{"formula": "rutile GeO2", "case": "Ni_Ge, charge -2, spin 1, about D2h symmetry, nucleus: Ge with 6 O at 1.81 to 1.96 Å, 3.39 Å from the atom with the most spin, mean of 4 alike", "xc": "HSE06", "CQ(⁷³Ge) [MHz]": -12.4, "EFG asymmetry (Vxx − Vyy)/Vzz": 0.60, "Voronoi spin population of the atom [electrons]": 0.002, "local s-channel spin population (PAW-sphere projection) [electrons]": 0.001, "site-projected net spin of p character (PAW sphere) [electrons]": 0.001}